| Formula | System | Method | Remark | Result |
|---|---|---|---|---|
| interstitial O atom close to the interface of amorphous HfO2 with single-layer WSe2 | 0.2 Å into the monolayer WSe2 from interface 1, bonded to 1 Hf + 1 Se at charge 0, bonded to 3 Hf at charge -2 | HISS | one site in one model; one charge is only metastable; the defect moves or rebonds away from this site; not converged with the cell's size; its depth differs with its charge; the same calculation in HSE06 missed its lab check | transition level above valence band of monolayer WSe2 (0/-2) -0.03 eV; transition level above valence band of monolayer WSe2 (-1/-2) -1.33 eV |
| interstitial H atom close to the interface of amorphous Al2O3 with single-layer WSe2 | ML WSe2, d = 0.4 Å from interface 2, coordinated by 1 O for q = +1 and by 2 Al for q = -1 | HISS | one site in one model; its depth differs with its charge; the same calculation in HSE06 missed its lab check | transition level above valence band of monolayer WSe2 (+1/-1) 1.44 eV |